Computed values

| crystal | space group | system | method | remark | result |
|---|---|---|---|---|---|
| MnFe | P-6m2 | (11-20) surface, 7.3 Å film | N12 | doubtful | net magnetization 0.57 μB per atom |
| YAlGeO5 | Pbam | point defect Cd_{Al}, 1 in 4 | AM05 | doubtful | total magnetization of the cell 0.499 μ_B; maximum atom-resolved spin moment 0.082 μ_B |
| CaNb2Ru3 | P4/mmm | Au substituting for Ru (14-fold site), 1 in 12 | AM05 | doubtful: it includes the strain energy of another functional's geometry | energy of substitution 1.02 eV |
| ferroelectric orthorhombic HfO2 | - | (110) face, 7.2 Å film | DFT-LDA | - | VBM depth below vacuum 6.01 eV |
| Hf6CN2 | P-31m | (11-20) face, 8.3 Å film | rev-vdW-DF2 | doubtful | density of states within about 0.2 eV of the Fermi energy 1.054 states/eV per atom |
| TiIr2In | I4/mmm | point defect In_{Ti}^0, 32-atom cell | r²SCAN | - | average outward displacement of the defect's nearest neighbors 0.037 Å; maximum host-atom displacement Δr_max 0.045 Å |
| Pd3Si | I-4 | point defect Ag_{Pd} (14-fold site), 4.17% Ag | GGA-PBEsol | - | density of states within about 0.4 eV of the Fermi energy 0.420 states/eV per atom |
| Zr4ZnO2 | P2_1/m | point defect V_{Zn}^0, 28-atom cell, from the pure elements | r²SCAN | - | formation energy 1.46 eV |
| Mo2Re2S5Te3 | Pm | - | optB88-vdW | - | density of states within about 0.4 eV of the Fermi energy 0.427 states/eV per atom |
| ordered ZnS0.8Se0.2 | I-4 | - | GGA-PBEsol | - | volume 19.8 Å³ per atom |
| MgNi2In | - | thin (10-10)-oriented layer, about 11 Å thick (on the ordered crystal's own axes), with Ga for the outermost In | GGA-PBEsol | - | calculated electronic band gap 0.00 eV |
| Hf3ZrGaSi | C2 | - | GGA-PBEsol | - | polycrystalline longitudinal sound velocity 4.762 km/s; polycrystalline shear wave velocity 2.763 km/s; elastic Debye temperature θD 343.2 K |